First-principles data

According to HSE06 hybrid DFT, substitutional Cl on the C site next to substitutional P on the C site in 4H-carborundum (4H polytype, charge -1, spin 1/2, on the hexagonal site of C and the quasi-cubic site of C, about C1 symmetry, nucleus: Cl with 2 Si at 2.13 to 2.38 Å, part of the defect, 2.38 Å from the atom with the most spin) (remark: probably depends on the cell's size) has a quadrupole coupling eQVzz/h of ³⁵Cl of -22.5 MHz, a field-gradient asymmetry η of 0.61, a net spin on the atom (in its Voronoi cell) of 0.022 electrons, a net s spin on the atom (in its PAW sphere) of 0.004 electrons, a net p spin on the atom (in its PAW sphere) of 0.009 electrons and a net d spin on the atom (in its PAW sphere) of 0.003 electrons.